the gas-phase protolysis RuCp2 + HCOOH → Ru(HCOO)Cp + CpH / ωB97M-V//ωB97X-D3(BJ) (remark: this method missed its lab check on activation energies; the saddle lies below the separated products) / enthalpy of activation at 298 K (singlet pathway, from separated reactants) 190.0 kJ mol⁻¹
gas-phase reaction HfI4 + SiH3OH → Hf(OSiH3)I3 + HI, second reactant: a molecular model of a lone silanol, in its smallest model; surface modeled: silica / PW6B95-D3(BJ)//ωB97X-D3(BJ) (remark: not checked against measurements) / enthalpy of activation at 298 K (singlet pathway, from separated reactants) -1.1 kJ mol⁻¹
vapor-phase oxidative addition (OA) step Co(CH2CHCH2)(CO)2 + SiH2Cl2 → Co(CH2CHCH2)(SiH2Cl)Cl(CO)2 / r2SCAN-D4//ωB97X-D3(BJ) (remark: the same calculation in ωB97M-V missed its lab check on activation energies) / enthalpy of activation at 298 K (singlet pathway, from separated reactants) 34.9 kJ mol⁻¹
the gas-phase reaction GeMe3(OtBu) → GeMe3(OH) + Me2C=CH2 / ωB97M(2)//PBE0-D3(BJ) (remark: not checked against measurements) / enthalpy of activation, ΔH‡, at T = 298 K for one step 246.4 kJ mol⁻¹
gas-phase reaction TiCp2HMe → TiCp2 + CH4 / ωB97M-V//PBE0-D3(BJ) (remark: not checked against measurements; the products need a change of spin) / enthalpy of activation, ΔH‡, at T = 298 K for one step 59.4 kJ mol⁻¹ / Gibbs activation energy of the one-step reaction at 298 K and 1 bar 62 kJ mol⁻¹ / Gibbs activation energy of the one-step reaction at 500 K and 1 bar 64 kJ mol⁻¹ / Gibbs activation energy of the one-step reaction at 700 K and 1 bar 67 kJ mol⁻¹
gas-phase reaction Si(CH3)3(N(CH3)2) + Si(OH)3(Si(OH)3) → Si(CH3)3(Si(OH)3) + Si(OH)3(N(CH3)2), second reactant: a molecular model of an oxygen vacancy, which is an Si-Si bond; surface modeled: silica / ωB97M-V//ωB97X-D3(BJ) (remark: not checked against measurements; part of the path wasn't followed, so the barrier may be higher) / enthalpy of activation at 298 K (singlet pathway, from separated reactants) 94.0 kJ mol⁻¹
gas-phase reaction TaCl4(NHEt) → TaHCl4 + HN=CHMe / r2SCAN-D4//PBE0-D3(BJ) (remark: not checked against measurements; the saddle lies below the separated products) / enthalpy of activation, ΔH‡, at T = 298 K for one step 152.6 kJ mol⁻¹
gas-phase reaction Mn(MeCp)(CO)3 + H2O → Mn(OH)(CO)3 + MeCpH / r2SCAN-D4//PBE0-D3(BJ) (remark: not checked against measurements; the saddle lies below the separated products; the barrier from the reactants' complex may be much higher) / single-step enthalpy of the transition state relative to separated reactants at 298 K 173.3 kJ mol⁻¹
gas-phase reaction TiCpH(OMe)2 → TiCp(OMe) + MeOH / CCSD(T)//PBE0-D3(BJ) (remark: not checked against measurements; the saddle lies below the separated products; the products need a change of spin) / enthalpy of activation, ΔH‡, at T = 298 K for one step 220.7 kJ mol⁻¹
gas-phase reaction GeCl3(NEtMe) → GeCl3(NHMe) + C2H4 / ωB97M(2)//PBE0-D3(BJ) (remark: not checked against measurements) / enthalpy of activation, ΔH‡, at T = 298 K for one step 300.8 kJ mol⁻¹
gas-phase reaction Sc(vinyl)3 → ScH(vinyl)2 + C2H2 / CCSD(T)//PBE0-D3(BJ) (remark: not checked against measurements; the saddle lies below the separated products) / enthalpy of activation, ΔH‡, at T = 298 K for one step 147.3 kJ mol⁻¹
gas-phase reaction SeH(iPr) → SeH2 + propene / ωB97M-V//PBE0-D3(BJ) (remark: not checked against measurements) / enthalpy of activation, ΔH‡, at T = 298 K for one step 249.9 kJ mol⁻¹ / Gibbs activation energy of the one-step reaction at 298 K and 1 bar 248 kJ mol⁻¹ / Gibbs activation energy of the one-step reaction at 500 K and 1 bar 246 kJ mol⁻¹ / Gibbs activation energy of the one-step reaction at 700 K and 1 bar 245 kJ mol⁻¹
gas-phase oxidative addition CoCp(CO) + CH3CH2I → Co(C2H5)CpI(CO) / r2SCAN-D4//ωB97X-D3(BJ) (remark: the same calculation in ωB97M-V missed its lab check on activation energies; spin-contaminated; backside and radical paths weren't searched) / enthalpy of activation at 298 K (singlet pathway, from separated reactants) 27.0 kJ mol⁻¹
gas-phase reaction ZnCl(NMe2) → ZnHCl + MeN=CH2 / CCSD(T)//PBE0-D3(BJ) (remark: not checked against measurements) / enthalpy of activation, ΔH‡, at T = 298 K for one step 176.4 kJ mol⁻¹
gas-phase reaction Mg(vinyl)2 → MgH(vinyl) + C2H2 / ωB97M-V//PBE0-D3(BJ) (remark: not checked against measurements) / enthalpy of activation, ΔH‡, at T = 298 K for one step 189.4 kJ mol⁻¹ / Gibbs activation energy of the one-step reaction at 298 K and 1 bar 193 kJ mol⁻¹ / Gibbs activation energy of the one-step reaction at 500 K and 1 bar 195 kJ mol⁻¹ / Gibbs activation energy of the one-step reaction at 700 K and 1 bar 196 kJ mol⁻¹
the gas-phase reaction MoCl5 + B(OH)(OSiH3)2 → Mo(OB(OSiH3)2)Cl4 + HCl, second reactant: a molecular model of boron's hydroxyl; surface modeled: silica / r2SCAN-D4//ωB97X-D3(BJ) (remark: not checked against measurements) / H(TS) − H(separated reactants) at 298 K on the doublet (S = 1/2) surface 14.6 kJ mol⁻¹
gas-phase reaction TaI5 + H2 → TaHI4 + HI / ωB97M(2)//PBE0-D3(BJ) (remark: not checked against measurements; the saddle lies below the separated products) / single-step enthalpy of the transition state relative to separated reactants at 298 K 95.4 kJ mol⁻¹
gas-phase reaction GaCl2(NHiPr) → GaHCl2 + HN=CMe2 / ωB97M-V//PBE0-D3(BJ) (remark: not checked against measurements) / enthalpy of activation, ΔH‡, at T = 298 K for one step 144.7 kJ mol⁻¹ / Gibbs activation energy of the one-step reaction at 298 K and 1 bar 148 kJ mol⁻¹ / Gibbs activation energy of the one-step reaction at 500 K and 1 bar 150 kJ mol⁻¹ / Gibbs activation energy of the one-step reaction at 700 K and 1 bar 150 kJ mol⁻¹
gas-phase reaction ZrCl4 + NH3 → ZrCl3(NH2) + HCl / ωB97M-V//PBE0-D3(BJ) (remark: not checked against measurements; the saddle lies below the separated products; the barrier from the reactants' complex may be much higher) / single-step enthalpy of the transition state relative to separated reactants at 298 K 70.8 kJ mol⁻¹ / activation Gibbs energy ΔG‡ at 298 K and 1 bar for a single step, with separated reactants as the zero of energy 109 kJ mol⁻¹ / activation Gibbs energy ΔG‡ at 500 K and 1 bar for a single step, with separated reactants as the zero of energy 136 kJ mol⁻¹ / activation Gibbs energy ΔG‡ at 700 K and 1 bar for a single step, with separated reactants as the zero of energy 163 kJ mol⁻¹
homogeneous gas reaction SiCl4 + CH3 → SiCl3 + CH3Cl (abstraction route) / ωB97M-V//ωB97X-D3(BJ) (remark: this method missed its lab check on activation energies) / H(TS) − H(separated reactants) at 298 K on the doublet (S = 1/2) surface 132.8 kJ mol⁻¹
gas-phase reaction ZnCl(NEtMe) → ZnCl(NHMe) + C2H4 / ωB97M(2)//PBE0-D3(BJ) (remark: not checked against measurements) / enthalpy of activation, ΔH‡, at T = 298 K for one step 274.7 kJ mol⁻¹
MoO2I2 + SiH3N(CH3)2 → MoO2(N(CH3)2)I + SiH3I (ligand exchange, gas phase) / PBE0-D3(BJ)//ωB97X-D3(BJ) (remark: not checked against measurements) / enthalpy of activation at 298 K (singlet pathway, from separated reactants) 30.4 kJ mol⁻¹
gas-phase reaction Al(EtCp)(CH3)2 → Al(CH3)3 + cyclo[C(CH2)CHCHCHCH] / r2SCAN+rVV10//PBE0-D3(BJ) (remark: the same calculation in ωB97M-V missed its lab check on main-group barriers; a bond opens before this saddle, over an unknown barrier) / ΔH‡ at 298 K for one step 169.0 kJ mol⁻¹
gas-phase reaction CoCp(CO)2 + NH3 → Co(NH2)(CO)2 + CpH / CCSD(T)//ωB97M-V (remark: not checked against measurements; the saddle lies below the separated products; a large T1 diagnostic; the products need a change of spin; the barrier from the reactants' complex may be much higher) / single-step enthalpy of the transition state relative to separated reactants at 298 K 196.8 kJ mol⁻¹